When the (11-20) surface of B2PSb (P3m1) (5.2 Å film) is calculated with SevenNet-0 (machine-learned potential), the surface energy is 0.55 J m-2.
When K<sub>2</sub>Mg<sub>2</sub>SbAs (Imma) is calculated with DFT (PBEsol) (remark: doubtful), the average high-frequency dielectric constant is 7.357 and the zero-frequency electronic refractive index (directional average) is 2.712.
We ran DFT (PBE) on the (110) surface of Cs2Ni3Se4 (Fmmm) (8.1 Å film) and found that its WF is 3.65 eV.
When a TiNbO<sub>4</sub>(001) slab (P2<sub>1</sub>/c) (7.6 Å film) is calculated with MACE-MPA-0 (machine-learned potential), the surface energy is 0.80 J m-2.
When the (010) surface of Ti2SnGeO8 (Immm) (9.8 Å film) is calculated with DFT-LDA, the IP is 7.77 eV.
When HfTiW<sub>2</sub>O<sub>8</sub> (P1) is calculated with SCAN (remark: doubtful: it includes the strain energy of another functional's geometry), the formation enthalpy is -2.66 eV/atom.
We ran optB88-vdW on Pt<sub>4</sub>NiSi<sub>5</sub> (P3m1) and found that its formation enthalpy is -0.42 eV/atom.
We ran DFT (PBEsol) on a CoNiGeSi(010) slab (Pmc2<sub>1</sub>) (11.6 Å film) and found that its surface energy is 2.23 J m-2.